Simulation summary

Ru(0001), with a quarter layer of O in hcp hollows (2×2), surface Ru atom (bonded to O and 9 Ru, and to Cl of the adsorbate; 1.1 Å below the adsorbate-free surface's top heavy atom) beside reacted SiMe3Cl (split into C3H9Si (on O) and Cl (on Ru)), coverage 0.99 per nm² | r2SCAN on r2SCAN+rVV10 geometries (remark: other products may be lower) | Bader atomic charge q(Ru) in the electronic ground state 0.31 e | Bader charge on core-ionised Ru, counting the hole's positive charge -0.01 e
bare RuAl(110), surface Ru atom (bonded to 6 Al and 4 Ru, and to C and O of the adsorbate; level with the adsorbate-free surface's top heavy atom) beside intact adsorbed acetone, coverage 1.00 per nm² | r2SCAN on r2SCAN+rVV10 geometries | Bader atomic charge q(Ru) in the electronic ground state -1.18 e | Bader charge on core-ionised Ru, counting the hole's positive charge -1.19 e